Ti2AlN (P63/mmc), O migration by the interstitial mechanism, at the highest saddle for diffusion within the (001) plane, O next to 2 Al and 1 Ti; r2SCAN; d_min(O-Al) 1.83 Å; d_min(O-Ti) 1.95 Å; O offset from the nearest ideal Al position 1.62 Å; jump length λ of the oxygen atom 1.95 Å